First-principles data

When an In atom (with a share of the trapped electrons; neighbours O at 2.06, 2.18 and 2.19 Å; nearest metal Zn at 2.63 Å; 1.86 Å from the defect) at an O vacancy (charge 0; the missing O was bonded to 1 In and 3 Zn; nearest metals Zn at 1.8 Å, In at 1.9 Å, Zn at 2.3 Å and Zn at 2.7 Å) in low-density amorphous structure of InGaZnO₄ at 5.24 grams per cubic centimetre is calculated with r2SCAN ΔSCF (remark: not checked against measurements; a learned potential made the glass), the In 3d core-level shift (CLS) from the mean In binding energy in the pristine film is -0.51 eV.
We ran transition-state theory on HSE06-D3(BJ)//r2SCAN+rVV10 on the reaction OH* + OctSH → C8H17S* + H2O (OctSH = 1-octanethiol) on methylated amorphous SiO2 (a model of SiOCH), with 2.8 Si-CH3 and 1.4 OH per nm² (2.90 nm² cell, gas at 10 Pa) (remark: r2SCAN+rVV10 missed its lab check on sticking probabilities; one patch of a glass that a learned potential made; the slab may have a lower form) and found that its lg(r_net / s⁻¹) per site, competing pathways excluded, T = 150 °C is -10.9, its lg(r_net / s⁻¹) per site, competing pathways excluded, T = 250 °C is -9.5, its lg(r_net / s⁻¹) per site, competing pathways excluded, T = 350 °C is -8.5 and its lg(r_net / s⁻¹) per site, competing pathways excluded, T = 450 °C is -7.8.
We ran r2SCAN+SOC on YAu₂Si₂ [I4/mmm] (r²SCAN geometry) and found that its resistivity–mean free path product for transport along a, constant-λ approximation is 18.5 ×10⁻¹⁶ Ω m², its ρλ along the c axis at constant λ is 15.9 ×10⁻¹⁶ Ω m² and its ρ×λ figure of merit (constant mean free path, from the isotropic average of the conductivity tensor) is 17.6 ×10⁻¹⁶ Ω m².
We ran GGA-PBEsol on Pca2₁ ZrO₂ with 6.25% Ti on the cation sites (ε = -1% (biaxial), (001) film, Zr₃₀Ti₂O₆₄ SQS supercell, uniform P reversal, spacer and polar layers trading places) (remark: the same calculation in r2SCAN+rVV10 missed its lab check; real films switch at far lower fields) and found that its ideal coercive field from the steepest point of the switching energy profile, forward is 10.7 MV/cm and its intrinsic Ec from the steepest slope of the path (backward) is 10.7 MV/cm.
We ran transition-state theory on HSE06-D3(BJ)//r2SCAN+rVV10 on the reaction N-H* + RuCpEt(CO)2 → N-RuEt(CO)2* + CpH (RuCpEt(CO)2 = dicarbonyl(cyclopentadienyl)(ethyl)ruthenium) at a full inhibitor layer of acetylacetone (enol) (bound by Hacac + NH2* → C5H7O2* + NH3; 3.4 per nm²), less one molecule per cell, on NH₂/NH-terminated amorphous Si₃N₄ (4.3 NH₂/nm², 4.3 NH/nm²) (1.16 nm² supercell, gas pressure 10 Pa) (remark: not checked against measurements; an unconfirmed saddle; its edge-sharing tetrahedra may be unusually reactive; one patch of a glass that a learned potential made; the slab has a lower form; with estimated vibrations) and found that its activation energy for reaction out of the adsorbed state from the Arrhenius equation at 250 °C is 2.73 eV, its base-10 logarithm of the unimolecular rate constant from the adsorbed state in s⁻¹ at 250 °C is -13.9, its decadic logarithm of the reverse reaction rate constant, k in s⁻¹, at 250 °C is 8.4 and its log10 of the reaction probability at 250 °C is -25.4.
When D513 Cu2Al3(11-20) with one adsorbed N atom per cell (A = 142 Å² per surface cell) is calculated with r²SCAN (remark: not checked against measurements; a wider cell would probably scatter more), the k∥-conserving fraction of electron reflection is 0.72 and the interband share of electron reflection is 0.12.
When an O atom (bonded to 2 In, 1 Ga and 1 Zn; 2.50 Å from the defect) at interstitial H (charge -1; as H on metal; nearest metals Ga at 1.9 Å, In at 2.0 Å, Zn at 2.5 Å, In at 3.0 Å and In at 3.1 Å) in amorphous In-Ga-Zn oxide (In:Ga:Zn = 2:1:1) is calculated with HSE06 on r2SCAN geometries (remark: such values missed their lab check; a learned potential made the glass; usually not the lowest form at this charge), the C_Q(¹⁷O) is 1.76 MHz.
We ran HSE06 on r2SCAN geometries on a Zn atom (bonded to 5 O; 3.43 Å from the defect) at interstitial H (charge -1; as a hydroxyl; nearest metals Ga at 2.2 Å, Ga at 2.4 Å, Zn at 2.4 Å, Zn at 2.6 Å and Zn at 2.7 Å) in amorphous Ga-Zn oxide (Ga:Zn = 1:1) (remark: such values missed their lab check; a learned potential made the glass; metals trap two of the electrons, and in HSE06 such forms are almost never as stable as charge +1; includes a lasting rearrangement of the glass) and found that its QCC C_Q for Zn-67 is 12.0 MHz.